Computed values

PBE+D3(BJ) gives 2H-PbI2 (P-3m1) a calculated min. direct gap of 2.183 eV. In the lab, it shows a band gap of 2.32 eV (298 K, direct).

GW (G₀W₀@PBE) gives AlScO3 (R3c) (-3.6% uniaxial strain along [0001]) a calculated min. direct gap of 7.224 eV.